{"compound": "Ca2AuGa", "space_group": "P4/mmm, tetragonal", "method": "GGA-PBEsol", "c33 [GPa]": 58.88, "c44 [GPa]": 36.79, "νH": 0.283, "speed of sound (longitudinal, polycrystalline) [km/s]": 3.610, "aggregate shear-wave velocity VS [km/s]": 1.987, "Debye temperature (elastic) [K]": 231.0}
{"compound": "Ta2W9Mo", "space_group": "P-3m1, trigonal", "method": "GGA-PBEsol", "c33 [GPa]": 475.0, "c44 [GPa]": 150.9, "νH": 0.297, "speed of sound (longitudinal, polycrystalline) [km/s]": 5.178, "aggregate shear-wave velocity VS [km/s]": 2.784, "Debye temperature (elastic) [K]": 368.0}
{"compound": "SrInP", "space_group": "P4/nmm, tetragonal", "method": "r²SCAN", "c33 [GPa]": 90.25, "c44 [GPa]": 19.49, "νH": 0.223, "speed of sound (longitudinal, polycrystalline) [km/s]": 4.067, "aggregate shear-wave velocity VS [km/s]": 2.427, "Debye temperature (elastic) [K]": 260.0}
{"compound": "Ti3Fe4Ga", "space_group": "P4/mmm, tetragonal", "method": "GGA-PBEsol", "c33 [GPa]": 388.1, "c44 [GPa]": 81.10, "νH": 0.290, "speed of sound (longitudinal, polycrystalline) [km/s]": 6.810, "aggregate shear-wave velocity VS [km/s]": 3.701, "Debye temperature (elastic) [K]": 534.5}
{"compound": "BaAuAl2Ge", "space_group": "I4mm, tetragonal", "method": "GGA-PBEsol", "c33 [GPa]": 108.5, "c44 [GPa]": 53.02, "νH": 0.261, "speed of sound (longitudinal, polycrystalline) [km/s]": 4.219, "aggregate shear-wave velocity VS [km/s]": 2.400, "Debye temperature (elastic) [K]": 284.3}
{"compound": "Ni2Al2Se5", "space_group": "P-3m1", "method": "rVV10", "remark": "not the ground state; doubtful", "c33 [GPa]": 62.82, "c44 [GPa]": 10.69, "νH": 0.300}
{"compound": "SrMgAg", "space_group": "P4/nmm, tetragonal", "method": "GGA-PBEsol", "c33 [GPa]": 46.63, "c44 [GPa]": 18.90, "νH": 0.305, "speed of sound (longitudinal, polycrystalline) [km/s]": 3.497, "aggregate shear-wave velocity VS [km/s]": 1.851, "Debye temperature (elastic) [K]": 204.1}
{"compound": "Mg4Rh3Cu", "space_group": "I4/mmm, tetragonal", "method": "GGA-PBEsol", "c33 [GPa]": 160.3, "c44 [GPa]": 79.06, "νH": 0.286, "speed of sound (longitudinal, polycrystalline) [km/s]": 5.348, "aggregate shear-wave velocity VS [km/s]": 2.929, "Debye temperature (elastic) [K]": 397.4}
{"compound": "Zr6RuSe2", "space_group": "P-62m, hexagonal", "method": "r²SCAN", "c33 [GPa]": 188.3, "c44 [GPa]": 74.05, "νH": 0.293, "speed of sound (longitudinal, polycrystalline) [km/s]": 5.268, "aggregate shear-wave velocity VS [km/s]": 2.853, "Debye temperature (elastic) [K]": 349.6}
{"compound": "SrAlSi2", "space_group": "P-3m1, trigonal", "method": "HSE06", "c33 [GPa]": 89.79, "c44 [GPa]": 40.88, "νH": 0.217}
{"compound": "Zr2TaC2N", "space_group": "P3m1, trigonal", "method": "GGA-PBEsol", "c33 [GPa]": 475.6, "c44 [GPa]": 204.9, "νH": 0.227, "speed of sound (longitudinal, polycrystalline) [km/s]": 7.423, "aggregate shear-wave velocity VS [km/s]": 4.414, "Debye temperature (elastic) [K]": 638.1}
{"compound": "Nb4InC2P", "space_group": "P-6m2, hexagonal", "method": "GGA-PBEsol", "c33 [GPa]": 311.7, "c44 [GPa]": 140.6, "νH": 0.252, "speed of sound (longitudinal, polycrystalline) [km/s]": 6.676, "aggregate shear-wave velocity VS [km/s]": 3.844, "Debye temperature (elastic) [K]": 521.8}
{"compound": "Ba2MgGa7", "space_group": "P-4m2, tetragonal", "method": "HSE06", "c33 [GPa]": 81.21, "c44 [GPa]": 40.03, "νH": 0.225}
{"compound": "CaNiSi2", "space_group": "P63/mmc", "method": "GGA-PBEsol", "c33 [GPa]": 105.6, "c44 [GPa]": 56.97, "νH": 0.240, "speed of sound (longitudinal, polycrystalline) [km/s]": 6.559, "aggregate shear-wave velocity VS [km/s]": 3.837, "Debye temperature (elastic) [K]": 494.3}
{"compound": "NbRhPtPd", "space_group": "I-4m2", "method": "HSE06", "c33 [GPa]": 381.5, "c44 [GPa]": 146.8, "νH": 0.314}
{"compound": "Sc4Ru3Ga", "space_group": "R-3m, rhombohedral", "method": "GGA-PBEsol", "c33 [GPa]": 226.0, "c44 [GPa]": 56.30, "νH": 0.333, "speed of sound (longitudinal, polycrystalline) [km/s]": 5.457, "aggregate shear-wave velocity VS [km/s]": 2.729, "Debye temperature (elastic) [K]": 359.1}